DFT results

crystal, symmetry, system, functional, result
LuAuSi, P6_3/mmc, on the lattice of LaAuSi, r²SCAN, mean distance to the closest neighbouring atom 2.782 Å; mean distance between the lutetium site and the 12 closest atoms 3.297 Å
Ti6C, P-31m, on the lattice of Ti6N, r²SCAN, mean distance to the closest neighbouring atom 2.090 Å; mean distance between the carbon site and the 6 closest atoms 2.090 Å